{"compound": "orthorhombic SnTiCuS4", "space_group": "No. 74", "method": "PBE", "density [g/cm³]": 4.26, "energy above competing phases [meV/atom]": 19, "cohesive energy [eV/atom]": 4.22, "states at Fermi level [per eV per atom]": 0.48}
{"compound": "monoclinic FeCsSe2", "space_group": "No. 15", "method": "r²SCAN+rVV10", "density [g/cm³]": 4.53, "energy above competing phases [meV/atom]": -65, "cohesive energy [eV/atom]": 3.75}
{"compound": "SrPbU2O8", "space_group": "R-3m", "method": "r²SCAN+rVV10", "density [g/cm³]": 9.04, "energy above competing phases [meV/atom]": 1, "cohesive energy [eV/atom]": 6.42}
{"compound": "monoclinic Mn5Na6Te8", "space_group": "No. 5", "method": "r2SCAN", "density [g/cm³]": 4.09, "energy above competing phases [meV/atom]": 31, "cohesive energy [eV/atom]": 3.00}
{"compound": "tetragonal IrRuEuAs2", "space_group": "No. 119", "method": "r2SCAN", "density [g/cm³]": 10.16, "cohesive energy [eV/atom]": 5.04, "states at Fermi level [per eV per atom]": 0.44}
{"compound": "tetragonal Pt2RhMn2", "space_group": "No. 107", "method": "PBE", "density [g/cm³]": 13.97, "energy above competing phases [meV/atom]": 39, "cohesive energy [eV/atom]": 5.26, "states at Fermi level [per eV per atom]": 0.86}
{"compound": "Cs2PbAc2S5", "space_group": "R3m", "method": "r²SCAN+rVV10", "density [g/cm³]": 5.46, "energy above competing phases [meV/atom]": 16, "cohesive energy [eV/atom]": 4.64}
{"compound": "orthorhombic CuNa4O4", "space_group": "No. 63", "method": "r²SCAN+rVV10", "density [g/cm³]": 2.98, "cohesive energy [eV/atom]": 3.34}
{"compound": "rhombohedral Zn14Pd3La2", "space_group": "No. 166", "method": "r2SCAN", "density [g/cm³]": 8.00, "energy above competing phases [meV/atom]": -1, "cohesive energy [eV/atom]": 2.57, "states at Fermi level [per eV per atom]": 0.37}
{"compound": "hexagonal Ta5Si3", "space_group": "P63/mcm", "method": "PBE", "density [g/cm³]": 12.71, "energy above competing phases [meV/atom]": 110, "cohesive energy [eV/atom]": 7.30, "states at Fermi level [per eV per atom]": 0.72, "measured": "density 13060 kg/m³ (hexagonal)"}
{"compound": "rhombohedral manganic fluoride", "space_group": "No. 167", "method": "r2SCAN", "density [g/cm³]": 3.41, "energy above competing phases [meV/atom]": -83, "cohesive energy [eV/atom]": 4.31, "states at Fermi level [per eV per atom]": 0.14, "measured": "MnF3 (C2/c): cohesive energy 4.12 eV per atom (heats of formation); MnF3 (triclinic, distorted rhombohedral, P-1): density 3.66 g/cm³ (powder, X-ray diffraction)"}
{"compound": "cubic manganous chloride", "space_group": "No. 224", "method": "r²SCAN+U", "density [g/cm³]": 2.56, "energy above competing phases [meV/atom]": 166, "measured": "MnCl2 (hexagonal, R-3m): density 2.98 g/cm³ (298 K)"}